When a rhenium atom occupying a magnesium lattice site in B1 MgO (total spin moment of 1 μB in the 0 charge state and 0 μB in the -1 charge state) is calculated with hybrid DFT (HSE06) (remark: such energies were too low in their lab check), the vertical photoionisation energy for electron release from charge state -1 is 2.21 eV and the vertical photoluminescence energy for hole capture at charge -1 is 4.33 eV.

When a tellurium atom occupying an oxygen lattice site in cubic In$_{2}$O$_{3}$ (total spin moment of 0 μB in the +4 charge state and 1 μB in the +3 charge state) is calculated with DD-r2SCAN (remark: it has rearranged away from the named sites; one charge is never the lowest (negative U); such values missed their lab check), the vertical photoionisation energy for electron release from charge state +3 is 2.39 eV.